Calculated properties

formula, space group, system, experiment, method, remark, result
Rh2InP, Pmmn, "neutral Rh-on-In antisite, 32-atom cell", -, GGA-PBEsol, -, density of states within about 0.4 eV of the Fermi energy 0.434 states/eV per atom
NiAuSn4, "P4/mmm, no. 123", -, -, r2SCAN+rVV10, -, volume per atom 22.3 Å^3/atom
CrNiN2, I-42d, "(110) surface, 6.1 Å film", -, GGA-PBEsol, -, net magnetization 0.03 Bohr magnetons per atom
TaIr3, R-3m, -, -, r²SCAN, -, lattice parameter a 5.533 Å; unit cell dimension c 20.12 Å
Zr2Pd2InSb, "I-42d, no. 122", "iridium substituting for palladium, 1 in 8", -, r²SCAN, -, calculated largest spacing between adjacent energy levels near the Fermi level 0.599 eV; calculated gap between the highest occupied and lowest unoccupied levels 0.000 eV
Cu6Zn, "R-3, no. 148", -, -, r²SCAN, -, density of states within about 0.2 eV of the Fermi energy 0.264 states/eV per atom
Zn2TaNb3N8, "R-3m, no. 166", -, -, GGA-PBEsol, -, elastic Debye temperature θ_D 587.5 K
AuSb, "Fm-3m, no. 225", "neutral vacancy on the antimony sublattice, 32-atom cell", -, GGA-PBEsol, -, mean outward relaxation of the nearest neighbours around the defect -0.029 Å; largest atomic shift in the host crystal 0.056 Å
PtS, P42/mmc, "Pd substituting for Pt, 1 in 16", undoped PtS (P42/mmc): optical gap 0.8 eV (298 K), r2SCANh+SOC, -, calculated largest spacing between adjacent energy levels near the Fermi level 1.162 eV; calculated gap between the highest occupied and lowest unoccupied levels 1.162 eV
Rb2AsOF5(100), "I4mm, no. 107", 8.9 Å film, -, N12, doubtful: it includes the strain energy of another functional's geometry, γ_surf 0.11 J m-2
Ti4Al3, Cmmm, "Zn substituting for Al, 1 in 12", -, TM, doubtful: it includes the strain energy of another functional's geometry, ΔE_sub 0.27 eV
RbH2SeI, "Pmma, no. 51", "sulfur substituting for iodine, 1 in 8", -, GGA-PBEsol, -, total magnetic moment per cell 1 μB; maximum local spin moment 0.099 μB
ScCoGe, "P-62m, no. 189", -, -, MACE-MPA-0 (machine-learned potential), -, formation enthalpy -0.69 eV atom⁻¹
ScZnSn(010), "Pnma, no. 62", 6.4 Å film, -, GGA-PBEsol, -, calculated energy gap 0.00 eV
GdRhSi(110), "Pnma, no. 62", 3.7 Å film, -, r²SCAN, -, workfunction 3.34 eV
CuAsO4(110), "I4_1md, no. 109", 9.0 Å film, -, r²SCAN, -, ionization potential 7.80 eV
Y5ScAsS5, "P1, no. 1", -, -, r²SCAN, -, volume per atom 21.2 Å^3/atom
tetragonal rutile vanadium(IV) oxide(110), -, 12.8 Å film, VO2 (P21/c): work function 4.81 eV, GGA-PBEsol, -, workfunction 5.41 eV
LaYSbBi, R3m, "Zr substituting for La, 14.3% Zr", -, HSE, -, density of states within about 0.4 eV of the Fermi energy 0.136 states/eV per atom
wurtzite-stannite copper zinc tin sulphide, -, "gallium substituting for tin, 1 in 4", -, GGA-PBEsol, -, calculated largest spacing between adjacent energy levels near the Fermi level 0.676 eV; calculated gap between the highest occupied and lowest unoccupied levels 0.000 eV
A15 niobium-three-tin, -, "gold substituting for niobium, 1 in 24", -, vdW-DF, -, density of states within about 0.4 eV of the Fermi energy 0.967 states/eV per atom
FeIr8(110), "I4/mmm, no. 139", 11.4 Å film, -, r²SCAN, -, density of states within about 0.2 eV of the Fermi energy 1.094 states/eV per atom; spin polarization P close to the Fermi level 4.30 %; maximum local spin moment 3.110 μB
Fe2CoNi3, "Cmmm, no. 65", -, -, GGA-PBEsol, -, density of states within about 0.2 eV of the Fermi energy 0.738 states/eV per atom; spin polarization P close to the Fermi level -55.94 %; maximum local spin moment 2.684 μB
InAu2Bi, Pmmn, -, -, r²SCAN, -, density of states within about 0.4 eV of the Fermi energy 0.371 states/eV per atom